Computed values

PBE gives monoclinic LiS₄Zr₂ in #12 (-3.6% biaxial strain in the (100) plane) an average volume per atom of 19.6 Å^3/atom.